Calculated properties

At the the Boltzmann equation for a metal (r2SCAN, scaled by Ziman's formula, with PBEsol's spin-orbit correction) level, Sc4GeTe3 (space group R-3m) (spin-orbit: if heavy) shows a phonon-limited resistivity at 77 K by Ziman's formula of 10.16 μΩ cm.